Calculated properties

At the LAK on r2SCAN geometries level, InGaZnO₄ (R3m) containing 3.1×10²¹ cm⁻³ of Sc_In defects (25% of In sites) (crystal with Ga and Zn in separate layers, periodic array of neutral dopants, at the undoped r2SCAN lattice, no spin-orbit coupling) (remark: not checked against measurements) shows a band velocity relative to the undoped band's (corrected for the array's band folding, conduction band, at the level that one electron per dopant would reach) of 0.95, a spectral weight kept by the unfolded band (conduction band, at the level that one electron per dopant would reach) of 92 %, a share of the band on Sc (conduction band, at the level that one electron per dopant would reach) of 3.3 % and a share of the band on the replaced atom before doping (conduction band, at the level that one electron per dopant would reach) of 5.9 %.
At the detailed balance with unit sticking on r2SCAN+rVV10//rev-vdW-DF2 level, Al(CH3)Cl2 adsorbed on Mo(321) (remark: the same calculation in rev-vdW-DF2 missed its lab check on binding energies; some starts fell apart, so it may be short-lived) shows a log10 of the desorption rate constant in s⁻¹ (200 °C) of -18.8, a log10 of the desorption rate constant in s⁻¹ (300 °C) of -12.5 and a log10 of the desorption rate constant in s⁻¹ (400 °C) of -8.0.
According to ωB97M-V without VV10//ωB97X-D3(BJ), gaseous GeCl2(SMe2) (name: dichloro(dimethyl sulfide)germanium) has a dipole moment of 4.99 D.
According to PBEsol ΔSCF on r2SCAN geometries, the complex formed by substitutional N on the O site and substitutional C on the O site in alpha-quartz silicon dioxide (charge +1, atom: C with 1 N at 1.33 Å and 2 Si at 1.94 to 1.96 Å, part of the defect) (remark: such values missed their lab check; less sure, as charge may have moved towards the hole) has a core-level C 1s binding-energy shift (relative to C on Si's site at charge 0) of -4.53 eV.
At the rev-vdW-DF2 level, the band of the Si-H stretch of SiH bonded to three Si (one mode per cell) at the reacting site after the step H2O(g) → OH* + H* (at the two atoms of one dimer (bare Si and bare Si)) on clean Si(001)-2×1 (2.4 nm² cell) (remark: not checked against measurements; the product may have lower forms) shows an infrared intensity (per cell, field normal to the surface) of 16 km/mol.
At the HSE06 (relaxed in HSE06) + transition-state theory with r2SCAN prefactors level, V_O in a-In-Ga-Zn-O (In:Ga:Zn = 2:1:1) (171-atom sample no. 8) (remark: a learned potential made the glass; not checked against measurements) shows a log10 of the defect's diffusivity in cm²/s (at 100 °C, Fermi level at the conduction band minimum, with trapping at charge 0) of -23.4, a log10 of the defect's diffusivity in cm²/s (at 200 °C, Fermi level at the conduction band minimum, with trapping at charge 0) of -18.9 and a log10 of the defect's diffusivity in cm²/s (at 300 °C, Fermi level at the conduction band minimum, with trapping at charge 0) of -16.0.
At the r2SCAN+rVV10 level, the reaction O-[C2H6ClSi]* + MoCl5 → O-MoCl4* + [C2H6ClSi]Cl at a full inhibitor layer of dichlorodimethylsilane (bound by SiMe2Cl2 + H* → SiC2H6Cl* + HCl; 3.6 per nm²), less one molecule per cell, on a-Al₂O₃ with a surface OH coverage of 7.2 per nm² (1.11 nm² cell) (remark: not checked against measurements; an unconfirmed saddle; one patch of a glass that a learned potential made; the slab has a lower form) shows a transition-state energy (relative to the separated reactants) of 0.67 eV and an activation barrier (from the adsorbed state) of 1.32 eV.
At the rev-vdW-DF2 level, the reaction Si3H8* + Cl* → SiH3SiH2SiH2* + HCl* on Si-terminated ZrSi2(021) (axes c < a < b) (remark: this method missed its lab check; a pose with a barely broken bond is lower; a lower minimum lies just before the saddle; probably too high; only an estimate, as no saddle converged; further bonds break past the saddle) shows an activation barrier from the separately adsorbed reactants of 0.80 eV.
According to PBE0-D3(BJ), the gas-phase reaction Al(dmap)(CH3)2 → Al(CH3N(CH3)CH2CH(CH2)O)(CH3) + CH4 (dmap: 1-dimethylamino-2-propoxide) (remark: not checked against measurements) has a reaction enthalpy at 298 K of 115.1 kJ/mol and a reaction entropy at 298 K and 1 bar of 125 J/(mol K).
At the B2GP-PLYP-D3(BJ)//ωB97X-D3(BJ) level, the gas-phase ion-pair formation e⁻ + AlH(SiMe3) → AlH⁻ + SiMe3⁺ + e⁻ (remark: not checked against measurements) shows a thermochemical threshold energy at 0 K of 7.59 eV.
According to r2SCAN+rVV10//rev-vdW-DF2, the reaction cyclo[C(C(C)(CH2))CHCHC(CO)CHCH]* → cyclo[C(C(C)(CH2))CHCHCCHCH]* + CO* on Ru(10-11) (remark: not checked against measurements) has a reaction energy (each species adsorbed separately) of 0.17 eV.
At the ωB97M-V//ωB97X-D3(BJ) level, the gas-phase insertion Ga(CH3)3 + SiCl2 → Ga(SiCl2CH3)(CH3)2 shows a reaction enthalpy at 298 K of -168.4 kJ/mol, a Gibbs energy of reaction at 100 °C and 1 bar of -110.9 kJ/mol, a Gibbs energy of reaction at 200 °C and 1 bar of -94.8 kJ/mol, a Gibbs energy of reaction at 300 °C and 1 bar of -78.8 kJ/mol and a Gibbs energy of reaction at 400 °C and 1 bar of -62.9 kJ/mol.
According to HSE06 on r2SCAN geometries, an O atom (bonded to 4 Zn; 3.06 Å from the defect) at interstitial H (charge -1; as H on metal; nearest metals Ga at 1.6 Å, Zn at 2.1 Å, Zn at 3.0 Å, In at 3.2 Å and Zn at 3.3 Å) in amorphous In-Ga-Zn oxide (In:Ga:Zn = 1:1:2) (remark: such values missed their lab check; a learned potential made the glass; usually not the lowest form at this charge; includes a lasting rearrangement of the glass; the sign means little, as η is near 1) has a quadrupole coupling C_Q of ¹⁷O of 1.16 MHz.
According to r²SCAN, an H atom (neighbours Zn at 1.74 Å (which has 3 O), Zn at 1.77 Å (3 O), Zn at 2.15 Å (3 O); nearest O at 2.95 and 3.02 Å) at an O vacancy holding one H (charge +1; as H on metal; the missing O was bonded to 4 Zn; nearest metals Zn at 2.0 Å, Zn at 2.0 Å, Zn at 2.0 Å, Zn at 3.0 Å and Zn at 3.4 Å) in amorphous In-Ga-Zn oxide (In:Ga:Zn = 1:1:4) (remark: such values missed their lab check, which had only other elements; a learned potential made the glass) has a quadrupole coupling C_Q of ²H of -0.037 MHz and a field-gradient asymmetry η of 0.56.
At the a collision-limit estimate on CCSD(T)//PBE0-D3(BJ) with Lindemann falloff level, the gas-phase reaction SiBrI3 → SiI3 + Br (remark: not checked against measurements) shows a log10 of an upper bound on the rate constant in s⁻¹ (300 °C, in 100 Pa of N2) of -15.2.
At the r²SCAN level, interstitially incorporated Ru in amorphous GeSe₂ (charge 0, mean over cells) (remark: a learned potential made the glass; the guest binds to a flaw of the glass in some cells) shows a Bader charge of Ru (at the start of migration) of 0.24 e, a net spin moment (at the start of migration) of 0 μB, a distance from Ru to its nearest atom (at the start of migration) of 2.42 Å and a strain energy of the glass (at the start of migration) of 2.12 eV.
According to LAK on r2SCAN geometries, an O atom (bonded to 2 In, 1 Ga and 1 Zn at 1.84 to 2.65 Å) in amorphous InGaZnO4 of low density (5.53 g/cm³) (defect-free, quenched sample 6) (remark: such values missed their lab check; a learned potential made the glass) has a quadrupole coupling C_Q of ¹⁷O of 1.83 MHz.
According to ωB97M-V//ωB97X-D3(BJ), the gas-phase dissociation Ir(MeCp)(cod)⁺ → Ir(cod) + MeCp⁺ (cod: 1,5-cyclooctadiene) (remark: not checked against measurements; a ground state's spin is unsure) has a dissociation energy at 0 K of 6.48 eV.
At the PBEsol on r2SCAN+rVV10 geometries level, a free-standing (110) film of 8 cation layers cut from polar orthorhombic (Pca21) Hf0.5Zr0.5O2 (polar axis c, Hf and Zr in alternate planes, in-plane lattice relaxed, with areas as cut, bare) (remark: not checked against measurements) shows a surface energy (mean of both faces) of 1.6 J/m², an energy relative to the bulk monoclinic (P21/c) phase of 508.4 meV per cation, an energy of the crystal that it was cut from relative to the bulk monoclinic (P21/c) phase of 55.8 meV per cation and a magnitude of the difference between its faces' vacuum levels of 0.00 eV.
According to HSE06 on r2SCAN+rVV10 geometries, rocksalt Al₀.₇₅Sc₀.₂₅N with O on 12.5% of the anion sites and compensating vacancies on 4.17% of the cation sites (stress-free, one quasi-random Al34Sc12N42O6 cell) (remark: this method missed its lab check) has a calculated band gap (counting any defect levels) of 3.2 eV.
According to transition-state theory on r2SCAN+rVV10, MoOCl4 adsorbed on a full inhibitor layer of butanal (bound by butanal → C4H7O* + ½ H2; 5.6 per nm²) on clean TiN(100) (1.78 nm² cell, gas at 10 Pa) (remark: not checked against measurements; each molecule is taken to wait as the bound ion; the adsorbed precursor is ionized, so this holds only at about one per cell; with estimated vibrations) has a log10 of the equilibrium fractional coverage by the intact molecule, ignoring reactions (400 °C) of -0.9.
At the LAK on r2SCAN geometries level, an In atom (bonded to 5 O; to 4 O without the defect; 3.53 Å from the defect) at interstitial H (charge -1; as H on metal; nearest metals In at 1.8 Å, In at 1.8 Å, In at 3.2 Å, In at 3.3 Å and In at 3.5 Å) in amorphous indium gallium zinc oxide with an atomic ratio of In:Ga:Zn = 10:1:1 (remark: such values missed their lab check, which had only other elements; a learned potential made the glass; usually not the lowest form at this charge; includes a lasting rearrangement of the glass) shows a quadrupole coupling C_Q of ¹¹⁵In of 126 MHz.
According to r2SCAN+rVV10, the etch step (*N)2(*NH)SiH + HF(g) → (*N)2SiHF···*NH2 (HF adding across the Si-N back bond (to *NH)) on (0001)-oriented β-Si₃N₄ covered by NH₂ and NH species at respective areal densities of 6.0 and 6.0 per nm² (1.50 nm² cell) (remark: charges from the smooth valence density) has a total Bader charge of the atoms that came from the gas (at the transition state) of -0.29 e and a total Bader charge of the atoms that came from the gas (with the products adsorbed) of -0.37 e.
According to ωB97M-V//ωB97X-D3(BJ), gaseous W(OH) (name: hydroxotungsten) (remark: not checked against measurements; a ground state's spin is unsure) has a vertical ionization energy of 7.56 eV, an adiabatic ionization energy of 7.50 eV, a vertical electron affinity of 0.70 eV and an adiabatic electron affinity of 0.83 eV.